compound & space group & case & theory & remark & E$_{form}$ [eV] \\
\hline
Ti$_{3}$NbCN$_{3}$ & R3m & Vac$_\text{Ti}^{0}$ (site 3 of 3), 32-atom simulation cell, with respect to the elemental phases & DFT-PBEsol & - & 4.19 \\
Ti$_{2}$SiGe & Pmmm & Vac$_\text{Ti}^{0}$ (site 1 of 2), -1.2% biaxial strain in the (100) plane of the ordered structure, 32-atom supercell, referenced to the pure elements & DFT-r2SCAN & doubtful: it includes the strain energy of another functional's geometry & 1.74 \\
WMoS$_{2}$Se$_{2}$ & P3m1 & S$_\text{Se}^{0}$ (site 3 of 4), 36-atom simulation cell, with respect to the elemental phases & PBE+D3(BJ) & - & -0.65 \\
SnPtTeSSe$_{2}$ & - & Se$_\text{Pt}^{0}$ in a sheet, 36-atom simulation cell, with respect to the elemental phases & DFT-PBEsol & - & 1.62 \\
Ba$_{2}$Li$_{2}$CS & P-6m2 & Vac$_\text{S}^{0}$, 24-atom simulation cell, with respect to the elemental phases & DFT-r2SCAN & - & 5.18 \\
Ga4AlSb5 & Cm & neutral Sb vacancy (site 3 of 5), 30-atom cell, from the pure elements & PET-OMat-S (machine-learned potential) & - & 2.55 \\
MgZn$_{2}$O$_{3}$ (magnesium zinc oxide) & P1 & Vac$_\text{Mg}^{0}$ (site 1 of 2), 24-atom simulation cell, with respect to the elemental phases & DFT-PBE & - & 7.93 \\
Ga$_{4}$Al$_{3}$As$_{7}$ (gallium aluminum arsenide) & Cm & Vac$_\text{Al}^{0}$ (site 1 of 3), 28-atom simulation cell, with respect to the elemental phases & PET-OMat-S (machine-learned potential) & - & 3.54 \\